DFT results

| Compound | Space group | Functional | Volume [Å³/atom] |
|---|---|---|---|
| HgCdSeTe | Fmm2 | SOGGA | 31.0 |